NbVO4 [Cmmm]
functional: r²SCAN
lattice constant a: 6.677 Å
lattice constant b: 6.570 Å
lattice constant c: 3.018 Å
density: 5.213 g/cm³
mean distance to the nearest neighbour: 1.987 Å
mean distance from Nb to its 6 nearest neighbours: 1.989 Å

Cs6O2ICl [P-6m2, #187]
functional: GGA-PBE
lattice constant a: 8.096 Å
lattice constant c: 7.257 Å
density: 3.998 g/cm³
mean distance to the nearest neighbour: 3.077 Å
shortest distance between two atoms: 2.832 Å

WSSe [P-6m2, #187]
functional: PBE+D3(BJ)
lattice constant a: 3.214 Å
lattice constant c: 24.93 Å

phase V sodium sulfate
functional: GGA-PBE
lattice constant a: 5.954 Å
lattice constant b: 9.991 Å
lattice constant c: 12.52 Å
experiment: a = 5.86 Å (oF56, on the paper's own axes)

CuCrBr4 [P2/m, #10], substitutional Te on the Br site (next to 1 Cr and 2 Cu), sublattice concentration 1/16
functional: rVV10
lattice constant a: 6.017 Å
lattice constant b: 3.722 Å
lattice constant c: 6.777 Å
mean distance from the doped site to its 3 nearest neighbours: 2.617 Å
change in volume per atom: 1.734 %

Li2CdPb [Fm-3m], Al substituting for Cd, 1 in 8
functional: r²SCAN
lattice constant a: 6.777 Å
mean distance from the doped site to its 8 nearest neighbours: 2.929 Å
change in volume per atom: -0.790 %

Mg2AsCl [R3m, #160]
functional: GGA-PBEsol
lattice constant a: 4.366 Å
lattice constant c: 18.86 Å
density: 2.544 g/cm³
mean distance to the nearest neighbour: 2.531 Å
shortest distance between two atoms: 2.467 Å

ZrGeSi [F222]
functional: GGA-PBEsol
lattice constant a: 5.136 Å
lattice constant b: 8.724 Å
lattice constant c: 9.041 Å
density: 6.295 g/cm³
mean distance to the nearest neighbour: 2.683 Å
shortest distance between two atoms: 2.666 Å